First-principles data

ScCuGe (Pnma) by DFT (r2SCAN) => ρλ along the worst axis 102 ×10⁻¹⁶ Ω m²
Sc5PdGa2 (I4/mcm) by DFT (r2SCAN) => ρλ along the worst axis 37.9 ×10⁻¹⁶ Ω m²